{"formula": "WZn on amorphous Al2O3", "xc": "r2SCAN with HSE06 band edges", "remark": "a learned potential made the glass; doubtful", "hole barrier [eV]": 4.33}
{"formula": "Ni2Si on a Si(111) substrate, with Bi segregation", "xc": "r2SCAN with HSE06 band edges", "remark": "this method failed its lab check", "electron barrier [eV]": 0.00, "hole barrier [eV]": 1.12}
{"formula": "monoclinic LiTa3O8(010) contacted by cubic TbTe(100)", "xc": "r2SCAN+rVV10 with HSE06 band edges", "remark": "this method failed a lab check: a barrier's change between two metals on one substrate; 4f levels left out", "electron barrier [eV]": 0.29, "hole barrier [eV]": 4.62}
{"formula": "cubic Ir(111) deposited on cubic CdS(111)A", "xc": "r2SCAN+rVV10", "shortest distance across [Å]": 2.24, "interface dipole [eV]": -0.04}
{"formula": "TiAl(101) on C(111) (diamond structure)", "xc": "r2SCAN+rVV10", "remark": "this method failed its lab check", "work of separation [J/m²]": 2.18, "work of adhesion (at most twice the metal's surface energy) [J/m²]": 2.18, "contact angle [degrees]": 86}
{"formula": "P42/mnm IrO2(100) on Fm-3m CeO2(110)", "xc": "r2SCAN+rVV10 with HSE06 band edges", "remark": "this method failed a lab check: a barrier's change between two metals on one substrate", "electron barrier [eV]": 1.13, "hole barrier [eV]": 2.35}
{"formula": "substitutional As on the N site at the In0.25Ga0.75N/GaN(0001) interface", "case": "2.85×10¹⁴ per cm²", "xc": "r2SCAN", "energy relative to the main interface site (in place of N, in the interior of GaN) [eV]": 0.46, "energy relative to the main interface site (in place of N, in the sixth atomic layer of GaN) [eV]": 0.46, "energy relative to the main interface site (in place of N, in the fourth atomic layer of GaN) [eV]": 0.44, "energy relative to the main interface site (in place of N, in the second atomic layer of GaN) [eV]": 0.35, "energy relative to the main interface site (in place of N, in the first atomic layer of In0.25Ga0.75N) [eV]": 0.00, "energy relative to the main interface site (in place of N, in the interior of In0.25Ga0.75N) [eV]": 0.15}
{"formula": "amorphous Si0.5Zr0.5O1.71N0.19 on 4H-SiC", "xc": "r2SCAN", "remark": "a learned potential made the glass", "insulator density [g/cm³]": 3.664, "insulator's optical permittivity": 3.333}